The Co_Al-O_i pair in Al (Fm-3m) (108-site supercell, pair separation 4.41 Å, 1 common host neighbor, O coordinated by 4 Al) was studied in r²SCAN (remark: not checked against measurements; too high if the lone guest has a lower state with a moment; may not be converged with the k-mesh), where its pair binding energy (positive when binding is favorable) equals 0.011 eV.

single Ni atom on suspended single-layer 1T-SnS2 with one V_S in the top face was studied in HSE06+rVV10 on r²SCAN+rVV10 geometries (remark: the same calculation in r2SCAN+rVV10 missed its lab check), where its Eb at the lowest-energy site, relative to the free atom (positive = bound) equals 4.28 eV, its transition-state energy relative to the isolated atom, for passage through the sheet equals -2.32 eV, its energy of the lowest-energy site referenced to the adatom on the pristine sheet equals -0.95 eV and its energy of the penetration transition state referenced to the adatom on the pristine sheet equals 1.01 eV.

one Fe atom on suspended single-layer h-BN with a double vacancy was studied in HSE06+rVV10 on r²SCAN+rVV10 geometries (remark: the same calculation in r2SCAN+rVV10 missed its lab check), where its Eb at the lowest-energy site, relative to the free atom (positive = bound) equals 7.32 eV, its transition-state energy relative to the isolated atom, for passage through the sheet equals -7.18 eV, its energy of the lowest-energy site referenced to the adatom on the pristine sheet equals -7.33 eV and its energy of the penetration transition state referenced to the adatom on the pristine sheet equals -7.18 eV.

Within r²SCAN, the substitutional Al-Ru pair (both on Cu sites) in Cu (Fm-3m) (supercell of 108 sites, pair distance 4.41 Å, ideal sites 4.37 Å apart, 2 shared host neighbours) (remark: this method missed its lab check on indium's pairs in Cu and Ag) is found to have a pair binding energy (positive when binding is favorable) of 0.055 eV.

Within RPBE on r²SCAN+rVV10 geometries, one Ti adatom on defective free-standing monolayer 1T-PtSe2 (one Pt vacancy) (remark: the same calculation in r2SCAN+rVV10 missed its lab check; may not be converged; the atom pulls one of the sheet's from its place; a much deeper state that heals the lattice may be missing) is found to have an Eb at the lowest-energy site, relative to the free atom (positive = bound) of 9.58 eV.

single titanium atom on free-standing graphene with a four-atom vacancy centred on one C with its three neighbours, its 6 edge atoms each bonded to one H was studied in HSE06+rVV10 on r²SCAN+rVV10 geometries (remark: the same calculation in r2SCAN+rVV10 missed its lab check), where its Eb at the lowest-energy site, relative to the free atom (positive = bound) equals 2.62 eV, its transition-state energy relative to the isolated atom, for passage through the sheet equals -2.42 eV, its energy of the lowest-energy site referenced to the adatom on the pristine sheet equals -1.28 eV and its energy of the penetration transition state referenced to the adatom on the pristine sheet equals -1.07 eV.

Within r²SCAN+rVV10, single Al atom on suspended pristine graphene, 6% biaxial tension applied (remark: this method missed its lab check) is found to have an Eb at the lowest-energy site, relative to the free atom (positive = bound) of 1.54 eV, a transition-state energy relative to the isolated atom, for passage through the sheet of 3.95 eV, a most favourable site energy per Al atom relative to bulk Al of 2.20 eV and a formation energy of the pass-through transition state, referenced to bulk Al of 7.69 eV.

single Y atom on free-standing monolayer 1H-WS2 with a V_WS6 vacancy complex (one W and its six S neighbours missing) was studied in RPBE on r²SCAN+rVV10 geometries (remark: the same calculation in r2SCAN+rVV10 missed its lab check; the empty opening is metastable), where its Eb at the lowest-energy site, relative to the free atom (positive = bound) equals 7.42 eV, its transition-state energy relative to the isolated atom, for passage through the sheet equals -6.90 eV, its energy of the lowest-energy site referenced to the adatom on the pristine sheet equals -6.19 eV and its energy of the penetration transition state referenced to the adatom on the pristine sheet equals -5.67 eV.

The substitutional In-Pd pair (both on Ag sites) in Ag (Fm-3m) (supercell of 108 sites, pair distance 2.79 Å, ideal sites 2.90 Å apart, 4 shared host neighbours) was studied in r²SCAN (remark: this method missed its lab check on indium's pairs in Cu and Ag), where its pair binding energy (positive when binding is favorable) equals 0.110 eV.

Within RPBE on r²SCAN+rVV10 geometries, single Zn adatom on a free-standing pristine 1H-MoS2 monolayer (remark: the same calculation in r2SCAN+rVV10 missed its lab check) is found to have an Eb at the lowest-energy site, relative to the free atom (positive = bound) of -0.15 eV and a transition-state energy relative to the isolated atom, for passage through the sheet of 6.22 eV.

Mg adatom on free-standing 1H-WSe2 monolayer with a WSe_3 vacancy cut from the upper face, one W removed with three of its Se neighbours was studied in HSE06+rVV10 on r²SCAN+rVV10 geometries (remark: the same calculation in r2SCAN+rVV10 missed its lab check), where its Eb at the lowest-energy site, relative to the free atom (positive = bound) equals 2.66 eV, its transition-state energy relative to the isolated atom, for passage through the sheet equals -2.26 eV, its energy of the lowest-energy site referenced to the adatom on the pristine sheet equals -2.36 eV and its energy of the penetration transition state referenced to the adatom on the pristine sheet equals -1.96 eV.

one Ag atom on free-standing monolayer 1H-MoS2 with one S vacancy in the top face, under 6% biaxial tensile strain was studied in r²SCAN+rVV10 (remark: this method missed its lab check), where its Eb at the lowest-energy site, relative to the free atom (positive = bound) equals 3.06 eV, its transition-state energy relative to the isolated atom, for passage through the sheet equals -0.57 eV, its most favourable site energy per Ag atom relative to bulk Ag equals 0.10 eV, its formation energy of the pass-through transition state, referenced to bulk Ag equals 2.59 eV, its energy of the lowest-energy site referenced to the adatom on the pristine sheet equals -1.63 eV and its energy of the penetration transition state referenced to the adatom on the pristine sheet equals 0.86 eV.

Within HSE06+rVV10 on r²SCAN+rVV10 geometries, one Re atom on free-standing pristine monolayer 1H-WS2 (remark: the same calculation in r2SCAN+rVV10 missed its lab check; a second code binds it more weakly; a lower state that displaces an atom of the sheet isn't counted) is found to have an Eb at the lowest-energy site, relative to the free atom (positive = bound) of 1.05 eV.

Within RPBE on r²SCAN+rVV10 geometries, one Sc adatom on free-standing graphene with a V2(H)4 divacancy, i.e. one H bonded to each of the 4 rim atoms (remark: the same calculation in r2SCAN+rVV10 missed its lab check) is found to have an Eb at the lowest-energy site, relative to the free atom (positive = bound) of 1.88 eV, a transition-state energy relative to the isolated atom, for passage through the sheet of -1.05 eV, an energy of the lowest-energy site referenced to the adatom on the pristine sheet of -1.03 eV and an energy of the penetration transition state referenced to the adatom on the pristine sheet of -0.19 eV.

Within r²SCAN+rVV10, one Cr atom on free-standing monolayer 1T-ZrS2 with one S vacancy in the upper face (remark: this method missed its lab check) is found to have an Eb at the lowest-energy site, relative to the free atom (positive = bound) of 2.75 eV, a transition-state energy relative to the isolated atom, for passage through the sheet of 0.01 eV, a most favourable site energy per Cr atom relative to bulk Cr of 1.00 eV, a formation energy of the pass-through transition state, referenced to bulk Cr of 3.76 eV, an energy of the lowest-energy site referenced to the adatom on the pristine sheet of 0.02 eV and an energy of the penetration transition state referenced to the adatom on the pristine sheet of 2.78 eV.

one Ta atom on free-standing monolayer 1H-WS2 with two S vacancies, one in each face and as close as they can be was studied in rev-vdW-DF2 on r²SCAN+rVV10 geometries (remark: the same calculation in r2SCAN+rVV10 missed its lab check), where its Eb at the lowest-energy site, relative to the free atom (positive = bound) equals 5.79 eV, its transition-state energy relative to the isolated atom, for passage through the sheet equals -1.55 eV, its energy of the lowest-energy site referenced to the adatom on the pristine sheet equals -3.55 eV and its energy of the penetration transition state referenced to the adatom on the pristine sheet equals 0.69 eV.

Within HSE06+rVV10 on r²SCAN+rVV10 geometries, one Na atom on free-standing graphene with a single C vacancy, at 2% biaxial tension (remark: the same calculation in r2SCAN+rVV10 missed its lab check) is found to have an Eb at the lowest-energy site, relative to the free atom (positive = bound) of 2.34 eV.

one V atom on free-standing graphene with a four-atom hole (one C and its three neighbours) was studied in HSE06+rVV10 on r²SCAN+rVV10 geometries (remark: the same calculation in r2SCAN+rVV10 missed its lab check), where its Eb at the lowest-energy site, relative to the free atom (positive = bound) equals 4.18 eV and its energy of the lowest-energy site referenced to the adatom on the pristine sheet equals -3.42 eV.

Within RPBE on r²SCAN+rVV10 geometries, one Ga atom on free-standing graphene with a single C vacancy whose 3 rim atoms are replaced by N (remark: the same calculation in r2SCAN+rVV10 missed its lab check) is found to have an Eb at the lowest-energy site, relative to the free atom (positive = bound) of 3.57 eV, a transition-state energy relative to the isolated atom, for passage through the sheet of 0.02 eV, an energy of the lowest-energy site referenced to the adatom on the pristine sheet of -3.09 eV and an energy of the penetration transition state referenced to the adatom on the pristine sheet of 0.50 eV.

Within RPBE on r²SCAN+rVV10 geometries, one Ir atom on free-standing pristine graphene (remark: the same calculation in r2SCAN+rVV10 missed its lab check) is found to have an Eb at the lowest-energy site, relative to the free atom (positive = bound) of 0.65 eV and a transition-state energy relative to the isolated atom, for passage through the sheet of 5.83 eV.

Within RPBE on r²SCAN+rVV10 geometries, Cr adatom on a free-standing 1T-HfSe2 monolayer with a nearest-neighbour Se divacancy across the layer, one vacancy in the top and one in the bottom face (remark: the same calculation in r2SCAN+rVV10 missed its lab check; the empty opening is metastable) is found to have an Eb at the lowest-energy site, relative to the free atom (positive = bound) of 2.21 eV, a transition-state energy relative to the isolated atom, for passage through the sheet of -1.04 eV, an energy of the lowest-energy site referenced to the adatom on the pristine sheet of -0.32 eV and an energy of the penetration transition state referenced to the adatom on the pristine sheet of 0.85 eV.

Within PBEsol on rescaled r²SCAN geometries, the Ti_Mo-O_i pair in Mo (Im-3m) (108-atom host supercell) (remark: not checked against measurements) is found to have a maximum binding energy among the configurations examined (attraction positive) of 0.819 eV.

Within rev-vdW-DF2 on r²SCAN+rVV10 geometries, Ta/1H-MoSe2 monolayer with one upper-face Se monovacancy (one Ta atom, no substrate) (remark: the same calculation in r2SCAN+rVV10 missed its lab check) is found to have an Eb at the lowest-energy site, relative to the free atom (positive = bound) of 6.34 eV and an energy of the lowest-energy site referenced to the adatom on the pristine sheet of -4.00 eV.

Hf adatom on a free-standing 1H-WS2 monolayer with two neighbouring V_S2 column vacancies, top and bottom S missing in each was studied in r²SCAN+rVV10 (remark: this method missed its lab check), where its Eb at the lowest-energy site, relative to the free atom (positive = bound) equals 6.61 eV, its transition-state energy relative to the isolated atom, for passage through the sheet equals -3.30 eV, its most favourable site energy per Hf atom relative to bulk Hf equals 0.08 eV, its formation energy of the pass-through transition state, referenced to bulk Hf equals 3.39 eV, its energy of the lowest-energy site referenced to the adatom on the pristine sheet equals -4.44 eV and its energy of the penetration transition state referenced to the adatom on the pristine sheet equals -1.13 eV.